Calculated properties

compound  space group  case  theory  remark  result
hexagonal gallium zirconium nitride GaZr4N3  P63/mmc  dilute limit of Sb doping  r²SCAN  -  antimony heat of solution -0.92 eV; enthalpy of dissolution per Sb atom at saturation 0.33 eV; ΔV_rel(Sb) 4.2 Å³
tetragonal ytterbium silicide Yb5Si3  I4/mcm  (100) slab  r²SCAN  -  surface energy γ 1.18 J/m^2
Mn5Ge  Cmmm  (010) surface  r²SCAN  on the Mn side of (010), with the saddle 0.22 eV below the gas  activation barrier E_a for dissociative adsorption of H2O(g) calculated with the r2SCAN functional 0.00 eV
LiGaS2  Pna21  -  DD-r2SCANH with spin-orbit coupling  -  E_g^dir − E_g (DD-r2SCANH) 0.00 eV
triclinic Ni16 O48 Si15 Sn1  P1  -  r2SCAN+U, without spin-orbit coupling, at 300 K  -  electron DOS mass 10.45 m_0; valence-band DOS effective mass 4.52 m_0
hexagonal As1 Ta3 Te3  P63/m  (20-21) slab  GGA-PBEsol  -  surface energy γ 0.99 J/m^2
Cr3Si-type Nb3Si  -  (310) slab  GGA-PBEsol  -  surface energy γ 2.43 J/m^2
Ta3Ni4  I4/mmm  (107) surface, no spin  r²SCAN  -  workfunction 4.59 eV
orthorhombic Co3Pt5 intermetallic  Cmmm  -  r²SCAN  -  maximum on-site magnetic moment 2.24 Bohr magnetons; magnetization 0.85 T; abs((N_↑ − N_↓)/(N_↑ + N_↓)) at E_F 42 %; ferromagnetic stabilization energy relative to the lowest competing magnetic order 11 meV per magnetic atom
orthorhombic mercury beryllium selenide HgBe2Se3  Cmc21  no spin  r²SCAN  -  ρ_calc 6.16 g/cm³; atomisation energy per atom 3.29 eV/atom
AgZn3InS5  P1  -  DD-RSH-CAM with spin-orbit coupling  -  calculated energy gap 3.02 eV
Hf2ZnB2  P-6m2  -  r²SCAN  -  calculated energy gap 0.00 eV